DFT results

Task: estimate the r2SCAN molecular dynamics result for the recoil ejection of Mg from the surface of F-modified MgO(100) (O → 2 F, 11.4 per nm²), initially bare (kick along the outward normal to the Mg atom, which has 5 Mg-F bonds to the surface and lies 0.45 Å below the highest atom, 1.41 nm² cell at 0 K, one trajectory after a recoil of 15.9 eV).
Answer: restoring force F acting on the recoiling Mg atom at 4.84 fs 2.12 eV/Å, restoring force F acting on the recoiling Mg atom at 9.85 fs 4.14 eV/Å, restoring force F acting on the recoiling Mg atom at 14.33 fs 5.63 eV/Å, restoring force F acting on the recoiling Mg atom at 20.39 fs 5.25 eV/Å, restoring force F acting on the recoiling Mg atom at 27.55 fs 3.89 eV/Å and restoring force F acting on the recoiling Mg atom at 34.56 fs 2.66 eV/Å

Q: What does LAK + defect scattering theory give for N at a vacancy of Pt near Pt on Si's site in PtSi (Pnma) (remark: not checked against measurements; the crystal distorts easily, so it may depend on the cell; may depend on the cell's size)?
A: The isotropic average of the dilute-limit defect resistivity per at.% is 60.2 μΩ cm per at.%.

Task: estimate the HSE06 result for a single Mo-for-W substitution in a freestanding 2H-WS2 monolayer strained in plane to ε_xx = ε_yy = +4% (remark: such sites, shapes and spins missed their lab check).
Answer: total spin magnetization for charge state 0 0.0 Bohr magnetons, d_min(Mo–S) in charge state 0 2.43 Å and Bader charge on Mo (q = 0) 1.31 e

Q: What does r2SCAN give for interstitial hydrogen in amorphous indium gallium magnesium oxide (In:Ga:Mg = 1:1:1) (mean over O sites bonded to 2 In + 2 Mg) (remark: a learned potential made the glass; not checked against measurements)?
A: The energy relative to the average O site, charge +1 is -0.15 eV.

Q: What does BEEF-vdW on rev-vdW-DF2 geometries give for an ordered monolayer of the amine C4H11N (R-NH2 → RNH2*, R = butyl) on unmodified aluminum (111) (remark: this kind of calculation missed its lab check)?
A: The most favourable monolayer density in terms of energy per molecule (of 3.63, 4.15 and 4.84) is 3.63 molecules/nm².

Q: What does LC-ωPBE-D3(BJ)/SMD//B3LYP-D4 give for the wet-etch scission of the Si-Si bond of the boron-doped silicon model cluster SiF3-SiH2BH3⁻ by OH⁻ (3 further explicit waters, etchant at 1 mol/L, associative path) (remark: this method missed its lab check; continuum solvation is poor at so high a charge)?
A: The relative Gibbs energy of the pre-reactive complex (25 °C, separated reactants as zero) is 39.3 kJ mol⁻¹, the Gibbs free energy of the intermediate (adduct) relative to the separated reactants at 25 °C is -28.4 kJ mol⁻¹, the free energy of the second transition state (Si–Si bond breaking with hydrogen transfer) with respect to the isolated reactants at 25 °C is 111.3 kJ mol⁻¹ and the product-complex free energy at 25 °C, referenced to the free reactants is -142.5 kJ mol⁻¹.

Task: estimate the rev-vdW-DF2//r2SCAN+rVV10 result for the reaction Zr(PMe3)* + 4 F* → Zr vacancy + ZrF4(PMe3)(g) at a top Zr atom (originally bonded to 6 F) on amorphous ZrF4 (a-ZrF4) (1.39 nm² cell) (remark: not checked against measurements; one site of one small amorphous model).
Answer: E_des(etch product) 2.89 eV

Q: What does PBEsol on r2SCAN geometries give for Si-site Pd (Pd_Si) in niobium silicide (NbSi2) (P6_222) (remark: not checked against measurements)?
A: The dissolution energy of Pd with elemental bulk Pd and Si as reference states is 1.18 eV.

Q: What does harmonic transition-state theory on RPBE//rev-vdW-DF2 give for the dissociation of adsorbed Si2H6 into adsorbed SiH3SiH2 and H on Cl-covered, Si-terminated tetragonal MoSi2(112) (4.8 Cl nm⁻²) (1.24 nm² cell) (remark: the surface itself rearranges; the layer rearranges into a higher form than its reference, and a lower one may exist; only an estimate, as no saddle converged)?
A: The log10 of the backward rate constant in site⁻¹ s⁻¹ at 300 °C and unit coverages is 4.1.

Task: estimate the HSE06 ΔSCF on r2SCAN geometries result for an Al antisite on the As site (Al_As) in zinc-blende AlAs (charge +4, atom: As with 5 Al at 2.47 to 2.64 Å, 2.6 Å from the defect) (remark: such values missed their lab check; one k-point can split like atoms by about 0.3 eV).
Answer: As 3d core-electron binding energy shift (ΔCEBE) relative to the pristine lattice 1.64 eV

Q: What does LC-ωPBE-D3(BJ)/SMD//B3LYP-D4 give for the oxidation of Si(OH)2F-CH2SiH3 at the Si-C bond by CH₃CO₃H in water (a cluster model of SiC or SiCO) (3 further explicit waters, etchant at 1 mol/L, multistep oxidation) (remark: this method missed its lab check; in ωB97M-V/SMD it lies below a neighboring minimum, so is no barrier from that side)?
A: The free energy of TS1 (Si–O formation with H transfer) relative to the isolated reactants at 25 °C is 60.2 kJ mol⁻¹.

Task: estimate the transition-state theory on rev-vdW-DF2//r2SCAN+rVV10 result for the reaction SiH2(g) + H* → SiH3* (insertion in a surface bond) at a surface N atom on H-covered InN(000-1) (H on three top atoms in four, 1.30 nm² cell) (remark: not checked against measurements; a higher saddle may lie on the way; a lower path may exist).
Answer: log10 k_ads→TS (k in s⁻¹) at 400 °C -11.4, log10 k_ads→TS (k in s⁻¹) at 550 °C -6.8 and log10 k_ads→TS (k in s⁻¹) at 700 °C -3.7

Q: What does r2SCAN+rVV10 give for gadolinium-doped HfO2 in the polar Pca2_1 phase, Gd on 12.5% of cation sites with compensating V_O on 3.12% of O sites ((111) film at 0% biaxial strain, one quasi-random Hf28Gd4O62 cell, single domain, axis 1 the long one and 3 along the polarization as counted from fluorite)?
A: The clamped-ion piezoelectric constant e33 is 0.50 C/m², the internal-strain term of e33 is -1.25 C/m² and the clamped-ion elastic modulus C33 is 428 GPa.

Q: What does r2SCAN give for a defect pair of a missing Ga atom and O-site S (v_Ga–S_O) in monoclinic Ga2O3 (on the Ga site with 4 O neighbours at a mean 1.84 Å and the O site with 4 Ga neighbours at a mean 2.01 Å, net spin 1 μB at charge +2 and 0 μB at charge +1, in a metastable form at charge +2 and +1) (remark: it has rearranged away from the named sites; one charge is never the lowest (negative U); the same atoms are lower as another defect; such barriers missed their lab check, and real ones can be far lower)?
A: The classical electron trapping barrier from configuration-coordinate potential energy curves, defect charge +2 before capture is 0.17 eV and the Marcus electron-capture barrier, q = +2 is 0.26 eV.

Q: What does r2SCAN-D4//ωB97X-D3(BJ) give for the gas-phase protolysis Cu(dmap)2 + (CH3)2NNH2 → Cu(CH3N(CH3)NH)(dmap) + Hdmap (Hdmap: 1-dimethylamino-2-propanol, dmap: 1-dimethylamino-2-propoxide) (remark: the same calculation in ωB97M-V missed its lab check on activation energies; the saddle lies below the separated products)?
A: The H(TS) − H(separated reactants) at 298 K on the doublet (S = 1/2) surface is 9.8 kJ mol⁻¹.

Task: estimate the r2SCAN result for Cl_N at the (10-12) twin boundary of WC-type TaN (one solute atom per 0.69 nm²) (remark: not checked against measurements).
Answer: impurity segregation energy at the most favourable site with respect to a substitutional lattice site in bulk TaN (negative = exothermic) -2.67 eV

Q: What does rev-vdW-DF2//r2SCAN+rVV10 give for the etch step Br2(g) → 2 Br (near the surface, with no covalent bond to it), with none of the surface's bonds parted (the first reaction of Br2 near the Si-Si back bond of (*Si)3SiCl) on Si(111) with every top Si atom bearing a single Cl (1.15 nm² cell) (remark: not checked against measurements)?
A: The reactant adsorption energy before reaction (negative means binding) is -0.18 eV.

Q: What does r2SCAN+rVV10 give for gadolinium-doped HfO2 in the polar Pca2_1 phase, Gd on 6.25% of cation sites with compensating V_O on 1.56% of O sites ((111) film at 0% biaxial strain, one quasi-random Hf30Gd2O63 cell, uniform polarization reversal with the polar and spacer layers swapping roles)?
A: The average anion displacement during polarization switching, measured against the cations is 0.540 Å and the effective charge of an anion over its travel is -1.94 e.

Q: What does ωB97M-V/SMD//B3LYP-D4 give for the Si-N cleavage reaction in silicon nitride wet etching by aqueous HF2⁻ (model cluster Si(OH)3-NHSiH3) (4 further explicit waters, etchant at 1 mol/L, associative path) (remark: this method missed its lab check; the change with temperature is unreliable; ωB97M-V's Si-N barriers are far below those from measured etch rates)?
A: The ΔG‡(80 °C, largest rise from reactants or any earlier minimum) is 61.8 kJ mol⁻¹ and the log10(k_Eyring/s⁻¹) per bond at 80 °C with 1 mol/L etchant is 3.7.

Task: estimate the HSE06 result for missing O atom near the interface of amorphous La2O3 with amorphous HfO2 (5.2 Å into the amorphous HfO2 from interface 2, at a site bonded to 3 Hf) (remark: one site in one model; the glass itself may hold the carrier; this method missed its lab check).
Answer: trap energy E_T − E_V for the -1/-2 transition, with respect to the a-La2O3 valence band 4.31 eV, (-1/-2) charge transition level below the CBM of amorphous La2O3 0.42 eV, trap energy E_T − E_V for the -1/-2 transition, with respect to the a-HfO2 valence band 5.06 eV and (-1/-2) charge transition level below the CBM of amorphous HfO2 0.50 eV

Q: What does harmonic transition-state theory on r2SCAN+rVV10//rev-vdW-DF2 give for N,N'-dimethylacetamidinate detachment from adsorbed Al(Me-amd)I2 on aluminum-terminated NiAl(100), leaving AlI2* and Me-amd* (Me-amd: N,N'-dimethylacetamidinate) (remark: the same calculation in rev-vdW-DF2 missed its lab check on barriers; the surface itself rearranges; only an estimate, as no saddle converged; further bonds break past the saddle)?
A: The common logarithm of the reaction probability per molecule striking the surface from the gas at 300 °C is 0.0.

Q: What does HSE06 give for a N interstitial defect (N_i) in bixbyite In2O3 (net spin 2 μB at charge +1 and 1 μB at charge 0)?
A: The (+/0) donor level above the valence band is 2.21 eV and the donor ionization energy (+/0) is 0.40 eV.

Q: What does DD-r2SCAN give for a defect pair of a H interstitial defect and a missing Si atom (H_i–v_Si) in alpha-quartz SiO2 (P3_221) (in its lowest form at each charge) (remark: depends on the cell's size; not checked against measurements)?
A: The lowest principal value of the defect elastic dipole, q = -1, Fermi energy at the valence-band maximum (expansion positive) is -26.1 eV, the elastic dipole P_mid (intermediate eigenvalue, positive for outward expansion of the crystal), charge -1, E_F = VBM is -6.6 eV and the highest elastic dipole principal value for the defect with charge -1, Fermi level at the top of the valence band (expansion positive) is 4.2 eV.

Q: What does HSE06 give for Al on Ge's site next to Ga on Ge's site in rutile GeO2 (P42/mnm) (charge 0, spin 1, about Cs symmetry, nucleus: O with 2 Ge at 1.85 to 1.89 Å and 1 Al at 1.89 Å, 2.68 Å from the atom with the most spin, mean of 2 alike)?
A: The l = 1 component of the spin population in the atom's PAW sphere is 0.032 electrons.

Q: What does r2SCAN give for the recoil ejection of HfF from the surface of rearranged form of bare monoclinic HfO2(001), then modified (O replaced by 2 F: 0.9 per nm²) (kick along the outward normal to the group HfF as a whole with ligands that it shared with its neighbours, which has 5 Hf-O and 1 F-Hf bonds to the surface and whose Hf lies 1.20 Å below the highest atom, 1.06 nm² cell at 0 K) (remark: not checked against measurements)?
A: The unrelaxed binding energy of HfF (cost of removal as a neutral unit, all atoms fixed) is 22.39 eV.

Q: What does r2SCAN with HSE06 band edges give for Mg on Ba's site in rhombohedral BaTiO3 (R3m) (remark: the carriers may be the host's own; a charge may not be stable; a further charge may be stable)?
A: The most positive stable charge is 2 e.

Task: estimate the DD-r2SCAN result for a defect pair of a F interstitial defect and Ga-site Al (F_i–Al_Ga) in indium gallium zinc oxide (InGaZnO4) (P2/m) (with its cations ordered, net spin 1 μB at charge 0 and 0 μB at charge -1) (remark: such values missed their lab check).
Answer: vertical emission energy for radiative capture of an electron by the defect in charge state 0 0.93 eV, E_opt (vertical), electron photoionization to the conduction band from charge -1 3.64 eV, classical (Franck-Condon) emission energy for radiative hole capture at charge -1 0.44 eV and Franck-Condon photoionization energy for hole release from charge 0 3.15 eV

Q: What does ωB97M-V//r2SCAN+rVV10 give for the reaction O-H* + SiH3(NiPr2) → O-SiH3* + HNiPr2 (first ligand exchange) on hydroxylated monoclinic ZrO2(-111), with 2.3 terminal OH, 2.3 bridging OH and 2.3 H2O per nm² (1.33 nm² cell) (remark: r2SCAN+rVV10 missed its lab check on barriers; other bonds change too)?
A: The energy barrier measured from the adsorbed state is 0.17 eV, the transition state energy with respect to the isolated reactants is -0.85 eV and the reverse activation barrier measured from the adsorbed final state is 0.50 eV.

Task: estimate the HSE06 on r2SCAN geometries result for an O atom (bonded to 1 Ga and 3 Zn; 2.91 Å from the defect) at interstitial H (charge -1; as a hydroxyl; nearest metals Zn at 2.2 Å, Zn at 2.4 Å, Zn at 2.5 Å, Zn at 2.6 Å and Zn at 2.7 Å) in amorphous Ga-Zn-O with Ga:Zn = 1:2 (remark: such values missed their lab check; a learned potential made the glass; metals trap two of the electrons, and in HSE06 such forms are almost never as stable as charge +1; includes a lasting rearrangement of the glass).
Answer: electric quadrupole coupling constant C_Q of the O-17 nucleus -2.80 MHz

Task: estimate the r2SCAN result for decohesion between adjacent (111) planes in BAs (F-43m) (cut between atomic planes 2.07 Å apart, with B outermost on one side and As on the other).
Answer: unrelaxed E_sep (opening δ = 1.05 Å) 2.760 J/m^2, unrelaxed E_sep (opening δ = 1.4 Å) 3.529 J/m^2, unrelaxed E_sep (opening δ = 1.9 Å) 4.113 J/m^2, unrelaxed E_sep (opening δ = 2.6 Å) 4.384 J/m^2 and unrelaxed E_sep (opening δ = 3.6 Å) 4.449 J/m^2

Task: estimate the ωB97X-D3(BJ) result for the reactant complex of the gas-phase reaction Mo(cyclo[CH2CHCHCHCHCHCH])(CO)2 + Si(OH)(OSiH3)3 → MoH(OSi(OSiH3)3)(cyclo[CH2CHCHCHCHCHCH])(CO)2 (singlet; second reactant: a molecular model of a lone silanol; surface modeled: silica).
Answer: Mayer bond order (MBO) of the additional C–Si bond linking the reactants 0.14 and q_Hirshfeld (first reactant fragment) 0.28 e

Task: estimate the LAK on r2SCAN geometries result for an O atom (bonded to 4 In at 2.17 to 2.40 Å) in a-InGaZnO (In:Ga:Zn = 10:1:1) (defect-free, quenched sample 7) (remark: such values missed their lab check; a learned potential made the glass).
Answer: electric quadrupole coupling constant C_Q of the O-17 nucleus 1.59 MHz